First-principles data

1. B substituting for Si at the coincidence interface of C54 TiSi2(001) with N-terminated TiN(111), substituting for Si 1.0 Å from the interface plane, one solute atom per 1.38 nm², matched at 7:19 surface cells, rotated by 4.2°, TiN strained by -3.1% and -3.6%, with a the shortest axis and c the longest: r²SCAN (remark: not checked against measurements; an idealized interface, with no sites tried inside the TiN) E_seg relative to a substitutional site in bulk TiSi2 (negative if bound) -1.58 eV
2. W on the Si site at the (131) twin boundary in C54 TiSi2, one solute atom per 0.73 nm², Miller indices for the setting with short a, intermediate b and long c: r²SCAN (remark: not checked against measurements) segregation energy at the most stable site, relative to a substitutional site in bulk TiSi2 (negative = favorable segregation) -0.92 eV
3. Ti-for-Si substitutional defect at the coincidence heterointerface between C54 TiSi2(001) and N-terminated wurtzite AlN(000-1), substituting for Si 2.9 Å from the interface plane, one antisite atom per 0.79 nm², matched at 4:9 surface cells, rotated by 0.1°, AlN strained by 2.5% and 1.9%, with a the shortest axis and c the longest: r²SCAN (remark: not checked against measurements; an idealized interface, with no sites tried inside the AlN) E_seg relative to a substitutional site in bulk TiSi2 (negative if bound) -2.39 eV